{"formula": "B2NSb", "case": "free-standing 2D crystal", "xc": "r²SCAN", "electron affinity [eV]": 4.34}
{"formula": "Ge2Bi2S5", "case": "free-standing 2D crystal", "xc": "TASK", "electron affinity [eV]": 4.51}